Simulation summary

wurtzite AlN (P6<sub>3</sub>mc, #186), Ga–Mg defect pair (Ga<sub>Al</sub>–Mg<sub>Al</sub>), charge -1, atom: N with 2 Al at 1.83 Å, 1 Ga at 1.91 Å and 1 Mg at 2.01 Å, 1.9 Å from the defect by r²SCAN -> ground-state q<sub>Bader</sub>(N) -2.17 e, change in N Bader charge relative to the perfect crystal 0.24 e
bare Ir(111), N atom (in a molecule with no bond to the surface; bonded to 2 C and Si) of intact adsorbed SiH3(NiPr2), coverage 0.98 per nm² by r²SCAN on r²SCAN+rVV10 geometries (remark: at best metastable, as a reacted form is lower) -> Bader atomic charge q(N) in the electronic ground state -1.53 e, QTAIM charge of N in the presence of the core hole, including the hole's charge -1.35 e, gain in QTAIM electron population of the adsorbate due to the core hole (exaggerates the charge transfer) 0.30
c-BN, S–vacancy defect pair (S<sub>N</sub>–V<sub>B</sub>), charge -2, atom: N with 3 B at 1.47 Å, 1.7 Å from the defect by r²SCAN -> ground-state q<sub>Bader</sub>(N) -2.19 e, change in N Bader charge relative to the perfect crystal 0.00 e
HfO<sub>2</sub>(001) (monoclinic, aminated, 3.8 bridging NH<sub>2</sub> + 3.8 bridging OH per nm²), surface N atom (bonded to 2 H, and to C of the adsorbate; donating an H bond to O; 1.7 Å above the adsorbate-free surface's top heavy atom) beside reacted CoCp(CO)2 (turned into C7H7CoNO2 (with NH2 from the slab, on Hf)), coverage 0.95 per nm² by r²SCAN on r²SCAN+rVV10 geometries (remark: the surface is metastable, as it has a lower form; other products may be lower) -> Bader atomic charge q(N) in the electronic ground state -1.36 e
bare β-Si3N4(0001), surface N atom (bonded to 2 Si, and to Ga of the adsorbate; 0.3 Å below the adsorbate-free surface's top heavy atom; one of 3 alike) beside reacted GaEt3 (split into C2H5Ga (on N) and 2 × C2H5 (on Si)), coverage 0.67 per nm² by r²SCAN on r²SCAN+rVV10 geometries (remark: the surface is metastable, as it has a lower form; other products may be lower) -> Bader atomic charge q(N) in the electronic ground state -2.08 e, QTAIM charge of N in the presence of the core hole, including the hole's charge -1.60 e, difference between the highest and lowest initial-state N 1s shifts of like atoms 0.34 eV
bare TiN(100), surface N atom (bonded to 5 Ti, and to W of the adsorbate; level with the adsorbate-free surface's top heavy atom) beside the adsorbed product of the step W(NtBu)2(NMe2)2 → W(NtBu)2(NMe2)* + NMe2*, coverage 0.86 per nm² by r²SCAN on r²SCAN+rVV10 geometries (remark: the product may have lower forms) -> Bader atomic charge q(N) in the electronic ground state -1.81 e, QTAIM charge of N in the presence of the core hole, including the hole's charge -1.51 e
pristine p(2×2)-reconstructed Ge(100) with buckled dimers, N atom (bonded to 2 C and Sn, and to Ge of the surface; one of 2 alike) of intact adsorbed Sn(NMe2)4, coverage 0.78 per nm² by r²SCAN on r²SCAN+rVV10 geometries (remark: at best metastable, as a reacted form is lower; less sure, as electrons probably drifted into a level that the hole pulls down) -> QTAIM charge of N in the presence of the core hole, including the hole's charge -1.20 e, gain in QTAIM electron population of the adsorbate due to the core hole (exaggerates the charge transfer) 0.50
wurtzite GaN (P63mc), In on Ga's site next to interstitial F, charge -1 by r²SCAN -> average Bader charge of 2 N atoms 1.9 Å from the defect center -1.57 e, average Bader charge of 2 Ga atoms 2.3 Å from the defect center 1.69 e, net atomic charge from Bader analysis for one N atom 2.6 Å from the center of the defect -1.61 e, average Bader charge of 2 Ga atoms 2.6 Å from the defect center 1.61 e, average Bader charge of 2 N atoms 2.9 Å from the defect center -1.60 e, net atomic charge from Bader analysis for one N atom 3.1 Å from the center of the defect -1.61 e
amorphous SiO<sub>2</sub> surface at a coverage of 4.1 F atoms per nm², N atom (bonded to 2 C and Mo) of intact adsorbed Mo(NtBu)2(NMe2)2, coverage 0.69 per nm² by r²SCAN on r²SCAN+rVV10 geometries (remark: one small patch, and a learned potential made the glass; the surface is metastable, as it has a lower form) -> Bader atomic charge q(N) in the electronic ground state -1.17 e, QTAIM charge of N in the presence of the core hole, including the hole's charge -1.16 e, gain in QTAIM electron population of the adsorbate due to the core hole (exaggerates the charge transfer) 0.06
clean Cu(100), N atom (in NH2; bonded to 2 H, and to 2 Cu of the surface) of the adsorbed product of the step NH3 → NH2* + H* (NH3 dissociates at a bond to H), coverage 0.99 per nm² by r²SCAN on r²SCAN+rVV10 geometries (remark: the product may have lower forms) -> Bader atomic charge q(N) in the electronic ground state -1.26 e, QTAIM charge of N in the presence of the core hole, including the hole's charge -1.23 e, gain in QTAIM electron population of the adsorbate due to the core hole (exaggerates the charge transfer) 0.54